Relaxed structures from a DFT study of Pt on Al's site in GaAl3P4 (P-43m)

They can include metastable forms and reference structures, such as a clean host or a free molecule. Learned potentials proposed many of the starting structures, and made any amorphous part.

A periodic cell (Al35Ga12P48Pt, charge -2, atomic moments summing to 0.6 μB), relaxed in r2SCAN:
96
Lattice="5.4726 10.9453 5.4726 5.4726 5.4726 -10.9453 -5.4726 10.9453 -5.4726" pbc="T T T"
Al 0.003 13.715 -13.682
Al 2.696 21.814 -13.646
P 4.086 12.322 -12.32
P 1.36 15.086 -12.316
P 4.099 17.781 -12.314
P 4.087 23.253 -12.325
Al 2.735 8.228 -10.955
Ga 0.009 10.949 -10.951
Al 2.716 13.688 -10.964
Ga -0.056 16.468 -10.971
Ga 5.411 10.883 -10.928
Al -2.733 13.683 -10.943
Al 2.739 19.164 -10.935
Ga 5.467 21.897 -10.946
P 4.089 9.503 -9.597
P 1.383 12.309 -9.579
P 6.83 12.267 -9.574
P -1.375 15.041 -9.567
P 4.105 15.03 -9.578
P 1.373 17.776 -9.573
P 6.842 17.774 -9.571
P 4.12 20.523 -9.564
P 6.838 23.268 -9.575
Al 2.769 10.878 -8.253
Al 2.777 5.526 -8.167
Al 0.016 8.198 -8.212
Pt 5.467 8.206 -8.219
Al 5.472 13.642 -8.21
Al 0.006 13.665 -8.232
Al 2.729 16.4 -8.217
Al 0 19.141 -8.217
Al 5.472 19.156 -8.212
Al 2.744 21.892 -8.212
Al 8.203 21.892 -8.209
P -1.344 12.304 -6.871
P 4.103 17.773 -6.853
P 6.824 20.52 -6.864
P 4.108 23.269 -6.85
P 4.095 6.915 -6.824
P 6.849 9.478 -6.831
P 1.373 9.565 -6.842
P 4.112 12.267 -6.848
P 1.377 15.023 -6.844
P 6.84 15.031 -6.844
P 9.569 17.778 -6.846
P 1.37 20.517 -6.845
Ga 0.006 5.472 -5.466
Al -2.733 8.21 -5.476
Al 2.727 8.176 -5.463
Ga 0.002 10.93 -5.485
Ga 5.529 10.875 -5.499
Al -2.729 13.647 -5.488
Al 2.751 13.641 -5.485
Al 8.231 13.694 -5.455
Ga 0.001 16.395 -5.47
Ga 5.481 16.412 -5.466
Al 2.743 19.145 -5.48
Ga -5.415 11.001 -5.447
P 1.352 6.833 -4.069
P -1.371 9.576 -4.108
P 4.105 9.564 -4.104
P 1.375 12.299 -4.098
P 6.852 12.319 -4.102
P -4.081 12.383 -4.114
P -1.368 15.035 -4.108
P 4.105 15.028 -4.107
P 9.587 15.087 -4.103
P 1.372 17.781 -4.108
P 6.85 17.78 -4.109
P 4.111 20.511 -4.113
Al -2.77 10.99 -2.778
Al 2.722 5.448 -2.727
Al -0.025 8.199 -2.734
Al 2.741 10.916 -2.737
Al -0.009 13.667 -2.74
Al 5.489 13.675 -2.73
Al 2.738 16.403 -2.741
Al 0.003 19.141 -2.727
Al 2.747 21.88 -2.743
P 1.363 4.09 -1.366
P 4.104 6.828 -1.371
P 1.365 9.555 -1.363
P 4.095 12.313 -1.375
P 1.365 15.041 -1.372
P 6.846 15.052 -1.367
P 4.1 17.781 -1.377
P 1.376 20.516 -1.382
Al 2.72 8.168 0.011
Ga -0.007 10.938 -0.005
Ga 5.466 10.937 -0.001
Al 2.732 13.675 0.006
P 4.1 9.553 1.365
P 6.84 12.307 1.365
P 4.1 15.044 1.368
Al 2.744 10.93 2.743
Al 5.469 13.671 2.745

A periodic cell (Al35Ga12P48Pt, atomic moments summing to 0.6 μB), relaxed in r2SCAN with forces of up to 0.12 eV/Å left:
96
Lattice="5.4726 10.9453 5.4726 5.4726 5.4726 -10.9453 -5.4726 10.9453 -5.4726" pbc="T T T"
P 1.37 17.916 -14.979
Al -0.002 13.719 -13.678
Al 2.735 16.478 -13.653
P 4.096 12.32 -12.314
P 1.366 15.088 -12.31
P 4.095 23.258 -12.313
Ga -0.013 16.487 -10.969
Ga 5.458 5.566 -10.893
Ga 5.444 10.912 -10.935
Ga -0.018 10.967 -10.949
Al 2.727 13.696 -10.949
Al 2.827 19.12 -10.871
P 4.011 9.498 -9.661
P 1.366 12.318 -9.574
P 6.84 12.267 -9.563
P 4.117 15.035 -9.572
P -1.376 15.081 -9.593
P 1.383 17.786 -9.559
P 6.837 23.287 -9.571
P 4.138 20.546 -9.548
Al 2.736 5.538 -8.215
Pt 5.461 8.362 -8.231
Al 2.722 10.904 -8.231
Al -2.753 10.967 -8.203
Al -0.007 13.708 -8.22
Al 5.481 13.653 -8.208
Al 2.743 16.401 -8.208
Al 0.006 19.152 -8.206
Al 5.471 19.151 -8.212
Al 2.737 21.899 -8.208
P 4.125 6.939 -6.877
P 4.114 12.262 -6.864
P 6.796 20.554 -6.879
P 4.095 23.289 -6.85
P 6.95 9.431 -6.802
P 1.336 9.586 -6.845
P -1.38 12.337 -6.844
P 1.381 15.039 -6.838
P 6.838 15.043 -6.845
P 4.097 17.787 -6.847
P 9.559 17.811 -6.849
P 1.368 20.529 -6.845
Al 2.729 2.765 -5.483
Al -2.746 8.241 -5.461
Al 2.718 8.235 -5.48
Ga 5.494 10.865 -5.516
Ga -0.012 10.964 -5.471
Al 2.753 13.65 -5.489
Al -2.722 13.736 -5.471
Al 8.217 13.694 -5.47
Ga 0.026 16.434 -5.471
Ga 5.459 16.407 -5.478
Al 2.738 19.164 -5.476
Al 8.117 19.155 -5.54
P 1.356 6.855 -4.11
P -1.386 9.614 -4.094
P 4.109 9.569 -4.104
P 1.383 12.308 -4.104
P 6.845 12.292 -4.137
P 4.093 15.039 -4.111
P -1.325 15.059 -4.103
P 9.568 15.091 -4.096
P 1.377 17.813 -4.088
P 6.805 17.799 -4.119
P 4.085 20.545 -4.103
Al 5.482 13.676 -2.761
Al -0.002 2.747 -2.737
Al -2.742 5.486 -2.745
Al 2.732 5.489 -2.743
Al -0.012 8.228 -2.733
Al 2.749 10.94 -2.734
Al 0.028 13.681 -2.73
Al -2.725 16.367 -2.726
Al 2.739 16.423 -2.736
Al 0 19.176 -2.71
Al 5.448 19.165 -2.744
P 1.364 4.122 -1.378
P 4.108 6.84 -1.367
P 1.39 9.56 -1.364
P 4.113 12.324 -1.376
P 1.383 15.056 -1.362
P 6.842 15.075 -1.393
P 4.085 17.808 -1.364
P -1.318 12.311 -1.347
P 1.353 20.575 -1.332
Al 2.736 8.179 0.017
Ga 0.031 10.923 0.014
Ga 5.473 10.949 0
Al 2.745 13.681 0.005
Ga 0.011 16.431 0.001
Ga 5.465 16.427 -0.01
P 4.106 9.57 1.369
P 1.384 12.312 1.379
P 6.838 12.335 1.36
P 4.105 15.06 1.366
Al 2.745 10.935 2.742

A periodic cell (Al35Ga12P48Pt, charge +2, atomic moments summing to 0.6 μB), relaxed in r2SCAN:
96
Lattice="5.4726 10.9453 5.4726 5.4726 5.4726 -10.9453 -5.4726 10.9453 -5.4726" pbc="T T T"
P 1.354 17.829 -14.998
Al -0.001 13.68 -13.68
Al 2.758 16.422 -13.635
P 4.106 12.31 -12.309
P 1.373 15.044 -12.311
P 4.09 23.246 -12.31
Ga -0.009 10.95 -10.943
Al 2.747 13.688 -10.932
Ga 0.042 16.435 -10.945
Al 2.782 19.115 -10.913
P 4.101 9.538 -9.566
P 1.371 12.312 -9.573
P 6.844 12.318 -9.57
P -1.371 15.068 -9.594
P 4.112 15.052 -9.57
P 1.378 17.788 -9.56
P 4.111 20.529 -9.57
P 6.838 23.26 -9.57
Pt 5.469 8.236 -8.212
Al 2.715 10.958 -8.176
Al 0 13.705 -8.207
Al 5.479 13.692 -8.206
Al 2.749 16.413 -8.196
Al 0.009 19.158 -8.199
Al 5.477 19.155 -8.207
Al 2.733 21.882 -8.207
P 4.137 6.885 -6.87
P 6.849 9.503 -6.848
P 1.343 9.587 -6.842
P -1.388 12.325 -6.837
P 4.109 12.317 -6.848
P 1.371 15.052 -6.837
P 6.842 15.06 -6.842
P 4.102 17.799 -6.842
P 1.366 20.526 -6.836
P 6.836 20.542 -6.847
P 4.101 23.262 -6.849
Al -2.748 8.216 -5.459
Al 2.722 8.268 -5.468
Ga 5.441 10.941 -5.476
Ga -0.01 10.971 -5.461
Al -2.722 13.742 -5.478
Al 2.735 13.686 -5.468
Al 8.199 13.681 -5.488
Ga 0.019 16.441 -5.473
Ga 5.459 16.418 -5.482
Ga 10.894 16.44 -5.468
Al 8.17 19.141 -5.5
Al 2.735 19.164 -5.47
P 1.375 6.848 -4.119
P -1.374 9.59 -4.105
P 4.11 9.578 -4.094
P 1.377 12.316 -4.101
P 6.85 12.3 -4.123
P 9.572 15.048 -4.104
P -1.34 15.053 -4.103
P 4.101 15.056 -4.106
P 1.372 17.806 -4.091
P 6.819 17.804 -4.111
P 4.09 20.54 -4.099
Al 5.474 13.686 -2.758
Al -2.723 16.412 -2.775
Al 8.193 16.432 -2.786
Al -2.73 5.473 -2.742
Al 2.753 5.497 -2.746
Al 0.012 8.23 -2.73
Al 2.745 10.961 -2.727
Al 0.023 13.685 -2.728
Al 2.735 16.425 -2.734
Al -0.012 19.162 -2.729
Al 5.448 19.165 -2.74
Al 2.718 21.906 -2.737
P 1.37 4.117 -1.383
P 4.108 6.849 -1.366
P 1.384 9.58 -1.365
P -1.337 12.313 -1.36
P 4.116 12.332 -1.371
P 1.379 15.055 -1.366
P 6.852 15.068 -1.379
P 4.092 17.804 -1.368
P 1.358 20.547 -1.343
Ga 0.037 5.49 -0.014
Al 2.75 8.216 0.001
Ga 0.024 10.939 0.018
Ga 5.475 10.955 -0.003
Al 2.744 13.688 0.001
Al 8.213 13.689 -0.015
Ga 0.004 16.413 0
Ga 5.467 16.433 -0.012
P 4.11 9.583 1.37
P 1.38 12.324 1.374
P 6.842 12.333 1.361
P 4.114 15.061 1.361
Al 2.735 10.944 2.729
Al 5.472 13.691 2.723
P 4.095 12.335 4.094

A periodic cell (Al17Ga6P24Pt, atomic moments summing to 0.6 μB), relaxed in r2SCAN with forces of up to 0.12 eV/Å left:
48
Lattice="-5.4726 -5.4726 5.4726 -5.4726 5.4726 5.4726 -5.4726 0 -10.9453" pbc="T T T"
Al -8.132 -0.005 -8.222
P -6.741 1.278 -6.733
Al -8.299 -2.747 -5.462
Al -8.157 2.716 -5.46
Ga -5.493 -0.122 -5.364
P -12.197 -1.283 -4.203
P -9.691 -4.098 -4.079
P -4.143 1.331 -4.064
P -9.585 1.373 -4.123
P -6.915 -1.45 -4.044
Al -13.633 -0.006 -2.772
Pt -11.138 -2.748 -2.738
Al -8.302 -0.049 -2.74
Al -2.739 -0.021 -2.73
Al -10.963 2.715 -2.73
Al -5.511 2.714 -2.706
P -14.983 -1.404 -1.405
P -9.741 -1.415 -1.38
P -4.125 -1.389 -1.375
P -6.891 1.316 -1.361
P -6.894 -4.13 -1.347
P -12.36 1.378 -1.35
P -9.602 4.058 -1.333
Al -8.305 -2.775 -0.01
Ga -11.015 0.004 0.028
Ga -5.471 -0.012 0.002
Al -8.217 2.705 0.016
P -6.883 -1.389 1.334
P -12.356 -1.359 1.418
P -9.605 1.351 1.378
P -4.052 1.364 1.355
P -6.842 4.095 1.358
Al -5.475 -2.744 2.695
Al -8.223 -0.016 2.72
Al -5.441 2.742 2.692
Al -13.774 0.003 2.767
Al -10.987 2.689 2.77
P -6.849 1.404 4.028
P -6.815 -4.131 4.076
P -9.576 -1.385 4.104
P -4.102 -1.357 4.052
Ga -5.45 0.078 5.359
Al -8.214 2.721 5.445
Ga -5.448 5.423 5.43
Al -8.144 -2.739 5.453
Ga -10.959 -0.016 5.462
P -9.571 1.35 6.815
P -6.827 4.071 6.807

A periodic cell (Al17Ga6P24Pt, charge +3), relaxed in HSE06:
48
Lattice="-5.4726 -5.4726 5.4726 -5.4726 5.4726 5.4726 -5.4726 0 -10.9453" pbc="T T T"
P -6.826 1.388 -6.873
Al -8.203 -2.666 -5.51
Ga -10.888 0.028 -5.526
Ga -5.382 -0.023 -5.462
Al -8.235 2.804 -5.454
P -9.634 -4.066 -4.074
P -12.278 -1.409 -4.08
P -6.837 -1.364 -4.131
P -9.576 1.369 -4.126
P -4.117 1.379 -4.089
Al -8.184 0.022 -2.814
Pt -10.964 -2.74 -2.734
Al -13.722 0.019 -2.678
Al -2.748 -0.023 -2.747
Al -10.956 2.734 -2.746
Al -5.489 2.723 -2.708
P -9.631 -1.409 -1.412
P -4.107 -1.384 -1.386
P -6.87 1.337 -1.372
P -12.338 1.375 -1.364
P -9.578 4.07 -1.378
Al -8.188 -2.819 0.009
Ga -11.025 0.027 0.031
Ga -5.485 -0.032 -0.027
Ga -0.114 -0.021 -0.034
Al -8.201 2.715 0.003
P -6.867 -1.382 1.334
P -9.564 1.334 1.348
P -12.335 -1.359 1.391
P -4.148 1.366 1.361
P -6.855 4.09 1.367
Al -2.761 -0.009 2.643
Al -5.475 -2.752 2.686
Al -8.217 -0.039 2.725
Al -10.928 2.723 2.711
Al -5.511 2.724 2.742
Al -13.681 -0.007 2.813
P -6.851 -4.091 4.069
P -9.57 -1.38 4.114
P -4.108 -1.363 4.069
P -6.873 1.335 4.106
P -12.289 1.366 4.091
P -4.132 4.11 4.115
Al -8.25 -2.817 5.443
Ga -10.952 -0.033 5.476
Al -8.236 2.713 5.452
P -9.568 1.333 6.824
P -6.862 4.072 6.832

A periodic cell (Al17Ga6P24Pt, charge +2, net moment 1 μB), relaxed in HSE06:
48
Lattice="-5.4726 -5.4726 5.4726 -5.4726 5.4726 5.4726 -5.4726 0 -10.9453" pbc="T T T"
P -6.853 -1.364 -9.56
P -6.901 1.449 -6.857
Al -8.155 -2.673 -5.515
Ga -10.919 -0.021 -5.452
Ga -5.405 0.04 -5.505
Al -8.263 2.802 -5.429
P -9.516 -4.031 -4.081
P -6.803 -1.337 -4.146
P -9.586 1.366 -4.1
P -12.323 -1.428 -4.01
Al -8.173 0.014 -2.804
Pt -10.948 -2.792 -2.742
Al -13.726 0.021 -2.67
Al -2.735 -0.009 -2.736
Al -10.947 2.746 -2.737
Al -5.468 2.73 -2.716
P -9.585 -1.438 -1.455
P -4.096 -1.38 -1.376
P -12.307 1.369 -1.372
P -6.86 1.353 -1.377
P -9.567 4.106 -1.385
Al -8.175 -2.801 -0.007
Ga -10.976 -0.021 -0.022
Ga -5.483 -0.019 -0.02
Ga -0.069 0.038 0.028
Al -8.206 2.731 -0.004
P -6.861 -1.374 1.344
P -9.563 1.329 1.335
P -9.569 -4.087 1.376
P -12.309 -1.363 1.378
P -4.158 1.37 1.38
P -6.849 4.093 1.377
Al -5.479 -2.737 2.716
Al -8.211 -0.022 2.735
Al -2.774 0.009 2.689
Al -10.912 2.736 2.701
Al -13.64 0.003 2.786
Al -5.508 2.734 2.771
P -6.85 -4.082 4.1
P -9.561 -1.375 4.125
P -4.109 -1.361 4.1
P -6.857 1.328 4.138
P -12.262 1.372 4.092
P -4.146 4.135 4.144
Al -8.246 -2.797 5.48
Ga -10.937 -0.018 5.49
Al -8.214 2.732 5.478
P -9.567 1.359 6.848

A periodic cell (Al17Ga6P24Pt, charge +1), relaxed in HSE06:
48
Lattice="-5.4726 -5.4726 5.4726 -5.4726 5.4726 5.4726 -5.4726 0 -10.9453" pbc="T T T"
P -6.86 -1.342 -9.544
P -6.976 1.484 -6.873
P -9.589 -1.375 -6.816
Ga -5.434 0.095 -5.562
Al -8.116 -2.691 -5.518
Ga -10.986 -5.377 -5.385
Ga -10.961 -0.082 -5.387
Al -8.304 2.785 -5.427
P -6.77 -1.319 -4.172
P -9.433 -4.001 -4.066
P -9.604 1.348 -4.085
P -12.39 -1.46 -3.957
Pt -10.949 -2.834 -2.751
Al -8.154 0.004 -2.805
Al -13.747 0.014 -2.666
Al -2.735 -0.002 -2.736
Al -10.945 2.751 -2.738
P -9.521 -1.478 -1.512
P -4.098 -1.376 -1.375
P -12.285 1.352 -1.389
P -6.85 1.37 -1.391
P -9.559 4.128 -1.399
Ga -10.932 -0.084 -0.088
Al -8.158 -2.786 -0.028
Ga -5.496 -0.012 -0.018
Al -8.211 2.741 -0.015
P -12.298 -1.38 1.346
P -9.569 1.316 1.309
P -9.555 -4.085 1.353
P -6.86 -1.376 1.356
P -4.18 1.368 1.389
P -6.847 4.096 1.375
Al -10.93 -2.741 2.731
Al -5.489 -2.735 2.742
Al -8.213 -0.011 2.736
Al -2.807 0.011 2.723
Al -10.902 2.738 2.682
Al -13.604 0.001 2.751
Al -5.522 2.735 2.792
P -6.863 -4.081 4.121
P -9.563 -1.379 4.118
P -12.243 1.37 4.083
P -6.855 1.313 4.165
P -4.183 4.154 4.17
Al -8.262 -2.784 5.503
Ga -10.925 -0.01 5.488
Al -8.209 2.742 5.49
P -9.575 1.375 6.863

A periodic cell (Al17Ga6P24Pt, net moment 1 μB), relaxed in HSE06:
48
Lattice="-5.4726 -5.4726 5.4726 -5.4726 5.4726 5.4726 -5.4726 0 -10.9453" pbc="T T T"
P -6.837 -1.312 -9.558
Al -8.208 0.078 -8.199
P -9.549 -1.349 -6.857
P -6.957 1.524 -6.761
Al -8.097 -2.704 -5.574
Ga -5.486 0.09 -5.505
Ga -10.935 -5.387 -5.446
Ga -10.957 -0.084 -5.428
Al -8.322 2.772 -5.371
P -9.459 -3.959 -4.189
P -12.305 -1.514 -4.055
P -6.807 -1.347 -4.136
P -9.627 1.326 -4.056
Pt -10.943 -2.917 -2.741
Al -13.663 -0.062 -2.727
Al -8.232 -0.065 -2.747
Al -2.737 -0.006 -2.736
Al -5.498 2.735 -2.736
Al -10.947 2.759 -2.737
P -9.594 -1.515 -1.413
P -4.099 -1.377 -1.364
P -12.264 1.326 -1.416
P -6.881 1.35 -1.39
P -9.585 4.159 -1.387
Al -8.187 -2.762 0.017
Ga -10.934 -0.083 -0.042
Ga -5.492 -0.001 -0.01
Al -8.228 2.751 -0.024
P -9.577 1.343 1.332
P -9.575 -4.093 1.386
P -6.84 -1.371 1.377
P -12.343 -1.349 1.388
P -4.137 1.379 1.364
P -6.847 4.096 1.366
Al -5.451 -2.734 2.736
Al -8.212 0.004 2.737
Al -13.684 0.076 2.727
Al -10.927 2.736 2.712
Al -5.494 2.732 2.762
P -6.845 -4.091 4.088
P -9.583 -1.373 4.097
P -6.844 1.339 4.143
P -12.285 1.381 4.108
P -4.141 4.124 4.133
Al -8.235 -2.761 5.457
Ga -10.93 0 5.48
Al -8.193 2.75 5.498
P -9.543 1.352 6.863

A periodic cell (Al17Ga6P24Pt, charge -1, net moment 2 μB), relaxed in HSE06:
48
Lattice="-5.4726 -5.4726 5.4726 -5.4726 5.4726 5.4726 -5.4726 0 -10.9453" pbc="T T T"
P -6.841 -1.334 -9.562
Al -8.218 0.025 -8.174
P -6.923 1.423 -6.803
Al -8.168 -2.738 -5.507
Ga -5.51 0.044 -5.502
Ga -10.91 -5.432 -5.447
Ga -10.969 -0.05 -5.42
Al -8.251 2.735 -5.438
P -9.489 -4.063 -4.147
P -6.832 -1.368 -4.107
P -9.602 1.361 -4.078
P -12.298 -1.423 -4.028
Pt -10.943 -2.875 -2.746
Al -13.672 -0.02 -2.735
Al -8.226 -0.024 -2.737
Al -2.737 0.007 -2.736
Al -10.946 2.747 -2.737
P -9.602 -1.429 -1.441
P -4.101 -1.367 -1.363
P -12.29 1.361 -1.395
P -6.853 1.377 -1.385
P -9.579 4.138 -1.382
Ga -10.925 -0.049 -0.053
Al -8.226 -2.725 -0.033
Ga -5.487 0.009 -0.002
Al -8.226 2.749 -0.015
P -9.567 -4.103 1.356
P -12.303 -1.377 1.366
P -6.855 -1.371 1.367
P -9.582 1.361 1.353
P -4.114 1.369 1.372
P -6.846 4.105 1.364
Al -10.936 -2.739 2.725
Al -5.487 -2.735 2.748
Al -13.671 0.021 2.703
Al -8.211 0.012 2.738
Al -10.941 2.736 2.729
Al -5.481 2.734 2.743
P -6.853 -4.1 4.119
P -9.568 -1.372 4.106
P -4.115 -1.375 4.109
P -12.307 1.37 4.101
P -6.839 1.361 4.123
P -4.118 4.101 4.106
Al -8.196 -2.722 5.508
Ga -10.934 0.01 5.474
Al -8.196 2.749 5.49
P -9.571 1.38 6.859

A periodic cell (Al17Ga6P24Pt, charge -2, net moment 1 μB), relaxed in HSE06:
48
Lattice="-5.4726 -5.4726 5.4726 -5.4726 5.4726 5.4726 -5.4726 0 -10.9453" pbc="T T T"
P -6.838 -1.339 -9.576
Al -8.177 0.051 -8.166
P -9.552 -1.375 -6.848
P -6.866 1.447 -6.82
Ga -10.885 -5.434 -5.459
Al -8.184 -2.782 -5.5
Ga -5.548 0.038 -5.496
Al -8.248 2.69 -5.456
P -9.564 -4.026 -4.134
P -6.854 -1.391 -4.096
P -9.616 1.324 -4.08
P -4.115 1.356 -4.106
Al -5.505 2.732 -2.768
Pt -10.955 -2.75 -2.744
Al -5.489 -2.741 -2.73
Al -8.266 -0.074 -2.702
Al -2.745 0 -2.742
Al -10.953 2.729 -2.742
P -6.864 -4.104 -1.367
P -4.111 -1.369 -1.362
P -12.288 1.326 -1.403
P -6.869 1.363 -1.389
P -9.596 4.133 -1.379
P -9.571 -1.465 -1.346
Al -8.208 -2.719 0.025
Ga -10.915 -0.074 -0.034
Ga -5.492 0.011 0.005
Al -8.235 2.745 -0.022
P -12.352 -1.376 1.365
P -6.827 -1.37 1.406
P -9.593 1.375 1.364
P -4.099 1.368 1.357
P -6.849 4.103 1.353
Al -13.728 0.049 2.683
Al -8.217 0.021 2.734
Al -5.474 2.731 2.723
Al -5.457 -2.74 2.759
P -6.847 -4.118 4.096
P -9.609 -1.371 4.061
P -6.841 1.377 4.103
P -4.108 4.082 4.088
Al -8.225 -2.72 5.438
Ga -5.516 -0.074 5.494
Ga -10.944 0.012 5.457
Al -8.201 2.745 5.488
P -6.865 -1.461 6.807
P -9.567 1.362 6.855
Al -8.168 -0.073 8.166

A periodic cell (Al17Ga6P24Pt, charge -3), relaxed in HSE06:
48
Lattice="-5.4726 -5.4726 5.4726 -5.4726 5.4726 5.4726 -5.4726 0 -10.9453" pbc="T T T"
Al -8.182 0.006 -8.144
P -6.819 1.372 -6.868
P -9.586 -1.398 -6.83
Ga -5.58 -0.016 -5.496
Al -8.182 2.657 -5.521
Al -8.255 -2.816 -5.442
P -9.617 -4.103 -4.096
P -12.29 -1.396 -4.107
P -6.896 -1.409 -4.067
P -4.126 1.344 -4.133
P -9.593 1.354 -4.109
Pt -10.959 -2.753 -2.749
Al -5.513 -2.742 -2.719
Al -8.281 -0.039 -2.689
Al -2.752 0.012 -2.746
Al -10.956 2.708 -2.745
P -6.888 -4.114 -1.374
P -9.622 -1.4 -1.386
P -4.117 -1.368 -1.366
P -12.321 1.352 -1.386
P -6.845 1.383 -1.387
P -9.595 4.111 -1.385
Al -8.272 -2.693 -0.036
Ga -16.331 -0.016 0.002
Ga -10.909 -0.032 -0.04
Ga -5.486 0.017 0.007
Al -8.237 2.74 -0.021
P -12.321 -1.396 1.337
P -6.85 -1.379 1.377
P -1.37 -1.362 1.366
P -9.592 1.395 1.392
P -4.072 1.358 1.356
P -6.856 4.105 1.353
Al -10.952 -2.737 2.697
Al -13.726 0.006 2.654
Al -8.216 0.016 2.73
Al -5.455 2.73 2.698
Al -5.492 -2.737 2.762
P -4.074 4.06 4.049
P -6.847 -4.134 4.113
P -9.59 -1.376 4.078
P -6.845 1.402 4.068
Ga -10.957 0.013 5.449
Al -8.164 -2.691 5.488
Ga -5.527 -0.035 5.489
Al -8.206 2.741 5.48
P -9.601 1.383 6.843
Al -8.163 -0.04 8.142

A periodic cell (Al17Ga6P24Pt, charge +1, net moment 2 μB), relaxed in HSE06:
48
Lattice="-5.4726 -5.4726 5.4726 -5.4726 5.4726 5.4726 -5.4726 0 -10.9453" pbc="T T T"
P -6.84 -1.352 -9.568
P -9.543 -1.347 -6.863
P -6.859 1.471 -6.818
Al -8.156 -2.697 -5.523
Ga -10.927 -0.035 -5.474
Ga -5.44 0.04 -5.482
Al -8.264 2.779 -5.422
P -9.564 -4.006 -4.127
P -6.821 -1.353 -4.125
P -9.593 1.343 -4.089
P -4.106 1.377 -4.078
Al -8.219 -0.037 -2.758
Pt -10.947 -2.736 -2.735
Al -13.675 -0.034 -2.716
Al -2.736 -0.015 -2.737
Al -10.947 2.742 -2.737
Al -5.503 2.732 -2.728
P -4.099 -1.378 -1.366
P -12.299 1.345 -1.383
P -6.877 1.345 -1.378
P -9.58 4.119 -1.379
P -9.572 -1.464 -1.345
Al -8.166 -2.783 0.047
Ga -10.966 -0.032 0.003
Ga -5.485 -0.01 -0.011
Al -8.216 2.736 -0.007
P -6.832 -1.37 1.381
P -12.349 -1.347 1.395
P -9.573 1.347 1.351
P -4.131 1.374 1.364
P -6.845 4.094 1.367
Al -5.445 -2.737 2.726
Al -8.211 -0.008 2.736
Al -2.722 0.052 2.706
Al -10.929 2.735 2.723
Al -13.697 0.051 2.765
Al -5.492 2.732 2.75
P -6.841 -4.093 4.078
P -9.59 -1.372 4.091
P -6.847 1.344 4.125
P -12.29 1.376 4.108
P -4.128 4.118 4.122
Al -8.254 -2.783 5.426
Ga -5.506 -5.434 5.476
Ga -10.936 -0.008 5.481
Al -8.204 2.735 5.482
P -6.856 -1.464 6.825
P -9.546 1.347 6.851

A periodic cell (Al17Ga6P24Pt, charge -1), relaxed in HSE06:
48
Lattice="-5.4726 -5.4726 5.4726 -5.4726 5.4726 5.4726 -5.4726 0 -10.9453" pbc="T T T"
P -6.833 -1.317 -9.566
Al -8.178 0.1 -8.195
P -9.525 -1.351 -6.869
P -6.905 1.539 -6.793
Al -8.123 -2.751 -5.564
Ga -10.917 -5.385 -5.455
Ga -5.522 0.087 -5.511
Al -8.315 2.723 -5.402
P -9.533 -3.934 -4.172
P -6.827 -1.369 -4.137
P -9.636 1.287 -4.065
P -4.118 1.362 -4.083
Al -5.545 2.725 -2.768
Pt -10.954 -2.752 -2.744
Al -8.266 -0.119 -2.719
Al -2.747 -0.021 -2.745
Al -10.957 2.729 -2.746
P -6.831 -4.098 -1.365
P -4.107 -1.387 -1.364
P -12.276 1.287 -1.428
P -6.902 1.336 -1.397
P -9.606 4.154 -1.4
P -9.539 -1.558 -1.314
Ga -10.926 -0.116 -0.04
Ga -5.5 -0.004 -0.011
Al -8.25 2.746 -0.038
Al -8.152 -2.764 0.078
P -9.592 1.345 1.333
P -4.135 1.373 1.347
P -6.859 4.087 1.347
P -12.389 -1.351 1.379
P -6.807 -1.37 1.415
Al -5.427 -2.745 2.749
Al -8.22 0.008 2.73
Al -13.733 0.102 2.704
Al -10.944 2.73 2.714
Al -5.494 2.731 2.74
P -9.636 -1.374 4.039
P -6.851 -4.108 4.067
P -6.845 1.347 4.121
P -4.139 4.105 4.117
Al -8.288 -2.762 5.379
Ga -5.514 -0.117 5.494
Ga -10.939 -0.003 5.465
Al -8.19 2.744 5.495
P -6.9 -1.56 6.772
P -9.542 1.339 6.854
Al -8.174 -0.118 8.168

A periodic cell (Al17Ga6P24Pt, net moment 3 μB), relaxed in HSE06:
48
Lattice="-5.4726 -5.4726 5.4726 -5.4726 5.4726 5.4726 -5.4726 0 -10.9453" pbc="T T T"
P -6.838 1.368 -6.838
Al -8.219 -2.728 -5.473
Ga -5.47 -0.008 -5.473
Al -8.203 2.743 -5.472
P -9.588 -4.101 -4.103
P -12.306 -1.372 -4.102
P -6.853 -1.371 -4.1
P -9.577 1.37 -4.109
P -4.11 1.368 -4.102
Pt -10.95 -2.74 -2.734
Al -5.478 -2.736 -2.737
Al -13.675 0.004 -2.73
Al -8.216 0.004 -2.743
Al -2.738 0.003 -2.737
Al -10.947 2.732 -2.736
Al -5.476 2.736 -2.733
P -6.841 -4.104 -1.366
P -15.041 -1.371 -1.373
P -9.586 -1.374 -1.373
P -4.103 -1.372 -1.373
P -12.317 1.372 -1.362
P -6.846 1.367 -1.365
P -9.577 4.097 -1.368
Al -8.216 -2.745 -0.001
Ga -10.95 -0.002 0
Ga -5.472 -0.006 -0.002
Al -8.21 2.736 0.002
P -12.317 -1.362 1.375
P -6.847 -1.37 1.367
P -9.576 1.37 1.372
P -4.107 1.37 1.368
P -6.844 4.102 1.373
Al -5.472 -2.737 2.732
Al -13.691 0.005 2.747
Al -8.211 -0.001 2.736
Al -2.73 0.005 2.726
Al -5.472 2.737 2.738
P -6.839 -4.104 4.101
P -9.573 -1.371 4.105
P -4.104 -1.363 4.098
P -6.846 1.369 4.101
Al -8.204 -2.745 5.474
Ga -10.947 -0.006 5.473
Ga -5.469 -0.002 5.47
Al -8.211 2.736 5.471
Ga -5.477 5.466 5.47
P -9.575 1.366 6.838
P -6.843 4.099 6.841
